Computed values

Calculations on WV6N7 (space group R-3) with DFT-r2SCAN yield a DOS near EF (about ±0.4 eV) of 0.668 states/eV per atom.
With DFT-r2SCAN, we obtain for TaVNbCN2 (space group Amm2) (-3% (010) biaxial strain) a DOS near EF (about ±0.4 eV) of 0.315 states/eV per atom, an energy relative to the unstrained structure of 38.49 meV atom⁻¹ and a direction-averaged in-plane stress σip (positive for tension) of -19.10 GPa.